DFT results

Within r2SCAN+rVV10, a 4-atom Mn cluster on bare RuO2(110) (lowest form found, unreacted with the surface) (remark: this method missed its lab check; rests on an intact structure that is metastable against reacting with the surface; the slab's magnetism may be an artefact) is found to have a binding energy per atom against isolated adatoms (positive if bound) of -0.01 eV, an energy to detach one atom as an isolated adatom of 0.15 eV and a binding energy per atom against free atoms (positive if bound) of 3.90 eV.

Within rev-vdW-DF2, a 2-atom Mg cluster on bare MgO(100) (lowest form found, unreacted with the surface) (remark: the same calculation in r2SCAN+rVV10 missed its lab check) is found to have a binding energy per atom against isolated adatoms (positive if bound) of 0.00 eV, an energy to detach one atom as an isolated adatom of -0.01 eV, an energy per atom relative to the bulk metal of 1.01 eV and a binding energy per atom against free atoms (positive if bound) of 0.36 eV.